{"formula": "(2×1)-reconstructed Si(100) surface with each dimer capped by one OH and one H and all OH on the same side of the row", "case": "cell's unreacted O-H bonds (2, held in place) around the step O-H* + Hf(NEtMe)4 → O-Hf(NEtMe)3* + HNEtMe, supercell cross-section 1.2 nm²", "xc": "PBEsol Born charges", "remark": "not checked against measurements; the product may have lower forms; rough, from few k-points", "summed infrared intensity of their stretches (after the step, field normal to the surface) [km/mol]": 13}